Intact adsorbed MgCp2 on amorphous SiO<sub>2</sub> with 4.1 OH groups/nm² (surface coverage 0.69 nm⁻²) was studied in r2SCAN on r2SCAN+rVV10 geometries (remark: one small patch, and a learned potential made the glass; the surface is metastable, as it has a lower form; partly dissociated, with a bond stretched by over 18%), where its ΔE<sub>vac</sub> (adsorbate-covered minus adsorbate-free surface) equals 0.32 eV.
A B<sub>Si</sub>-Zn<sub>Si</sub> pair in diamond cubic Si (spin magnetic moments of 1 and 0 μB in charge states 0 and -1, respectively) was studied in DD-r2SCAN (remark: the spin is unsure), where its total mass-weighted distortion ΔQ (0/-1) equals 1.19 amu^½ Å and its maximum ionic displacement between the 0 and -1 charge states equals 0.07 Å.
An O atom (neighbours Ga at 1.82 Å (which has 4 O), In at 2.11 Å (5 O), In at 2.23 Å (6 O)) in amorphous In-Ga-Zn-O (In:Ga:Zn = 2:1:1) (non-defective cell, melt-quench realization 1, spectrum broadened by 1 eV, photon energies calibrated using the experimental ZnO peak) was studied in r2SCAN with a full core hole (remark: not checked against measurements; a learned potential made the glass), where its O K-edge absorption intensity at the top of peak 1 of 2 (as a cross section) equals 1.00 Mb and its peak absorption cross section at the oxygen K edge (2nd peak out of 2) equals 0.85 Mb.
the surface reaction cyclo[C(CH<sub>2</sub>CH<sub>3</sub>)(SiH<sub>3</sub>)CHCHCHCH]* → cyclo[C(CH<sub>2</sub>CH<sub>3</sub>)(SiH<sub>2</sub>)CHCHCHCH]* + H* on a δ-Ni<sub>2</sub>Si(100) surface terminated by Ni (axes chosen so that b < a < c) was studied in r2SCAN+rVV10//rev-vdW-DF2 (remark: the same calculation in rev-vdW-DF2 missed its lab check; it probably has a faster way to split), where its activation energy from the adsorbed reactant equals 0.01 eV and its transition-state energy referenced to the vapour-phase reactant equals -3.48 eV.
Within transition-state theory on HSE06-D3(BJ)//r2SCAN+rVV10, (benzene)(1,3-cyclohexadiene)ruthenium adsorbed on Cu2O(100) with 5.6 bridging OH per nm² (a model of copper's native oxide) (1.43 nm² cell, gas at 10 Pa) (remark: not checked against measurements) is found to have a base-10 logarithm of the equilibrium fractional coverage of the intact adsorbate at 250 °C, without reactions of -4.1.
Within r2SCAN, N on O's site in amorphous In-Ga oxide (In:Ga = 1:1) (at an O site originally bonded to In at 2.05 Å, In at 2.06 Å, In at 2.09 Å) (remark: a learned potential made the glass; not checked against measurements, and a related check on crystals missed; one site in one model) is found to have an E(+/-) - E<sub>VBM</sub> of 1.26 eV.
Within PBE0-D3(BJ), the gas-phase reaction HfMe → Hf + Me (remark: not checked against measurements; spin-orbit coupling is treated only roughly) is found to have a bond dissociation energy at 298 K (as an enthalpy) of 264.3 kJ mol⁻¹ and a reaction entropy ΔS<sub>r</sub> (298 K, 1 bar) of 107 J/(mol K).
Within HSE06, interstitial H near the interface of monoclinic HfO2(001) on amorphous SiO2 (5.6 Å into the monoclinic HfO2 from interface 2, bonded to 1 O at charge +1, bonded to 3 Hf at charge -1) (remark: one site in one model; a metastable level; the H stays a proton, with its electrons on the stack's own atoms; its depth differs with its charge; this method missed its lab check; includes rebonding) is found to have a vertical trap level, charge -1 to 0, above the monoclinic HfO<sub>2</sub> valence band edge of 0.86 eV, an E<sub>rel</sub> (q: -1 → 0, after the vertical transition) of 1.68 eV and a mass-weighted distortion ΔQ (0/-1) of 6.4 amu^½ Å.
Within rev-vdW-DF2, the dissociation of adsorbed CH<sub>2</sub>N into adsorbed HCN and H on Mo(110) (remark: not checked against measurements) is found to have a reaction energy at infinite separation of the adsorbed species of -0.71 eV.
the gas-phase dissociative electron attachment e⁻ + ZrCp2 → ZrCp + Cp⁻ was studied in PBE0-D3(BJ)//ωB97X-D3(BJ) (remark: not checked against measurements; a ground state's spin is unsure), where its thermodynamic energy threshold E<sub>thr</sub> at 0 K equals 2.99 eV.
Within DD-r2SCAN, a F<sub>i</sub>-H<sub>i</sub> pair in InGaZnO<sub>4</sub> (No. 10) (no cation disorder, net spin moment per supercell 1 μB in charge state +1 and 0 μB in charge state 0) (remark: the same atoms are lower as another defect; such values missed their lab check) is found to have a Franck–Condon energy E<sub>FC</sub> in final charge state +1, from the ground-state geometry of initial charge state 0 of 1.18 eV, a S<sub>HR</sub> in charge state +1, from the geometry of charge state 0 of 37, a ħΩ (charge +1, +1/0 configuration coordinate) of 27 meV, a Franck–Condon energy E<sub>FC</sub> in final charge state 0, from the ground-state geometry of initial charge state +1 of 1.48 eV, a S<sub>HR</sub> in charge state 0, from the geometry of charge state +1 of 42 and a ħΩ (charge 0, +1/0 configuration coordinate) of 32 meV.
a neutral Rh atom interacting with a neutral Pt atom in vacuum (lowest state found, impact parameter b = 0, vs. E<sub>cm</sub>) was studied in scalar-relativistic MP2 (remark: not checked against measurements; lacks spin-orbit coupling, which matters here), where its r<sub>min</sub>(E = 1 eV) equals 1.800 Å, its r<sub>min</sub>(E = 3 eV) equals 1.734 Å, its r<sub>min</sub>(E = 10 eV) equals 1.609 Å, its r<sub>min</sub>(E = 30 eV) equals 1.431 Å and its r<sub>min</sub>(E = 100 eV) equals 1.192 Å.